DFT results

Crystal & Space group & Case & Method & Remark & Metastable (-2/-3) triple acceptor level above the valence band [eV] & Metastable (-2/-3) triple acceptor level below the conduction band [eV] \\
\hline
monoclinic HfO₂ & P2₁/c, monoclinic & nearest-neighbor Va_Hf–Liᵢ pair & hybrid DFT (HSE06) & the atom fills the vacancy & 1.37 & 4.32 \\